compound; space group; measured; functional; E_form [eV/atom]
RhSi; Pnma; RhSi (P213): formation enthalpy -122.17 kJ/mol; PBEsol on r2SCAN geometries; -0.89
NbB2; P6/mmm; formation enthalpy -60 kcal/mol (298 K); PBEsol on rescaled r2SCAN geometries; -0.79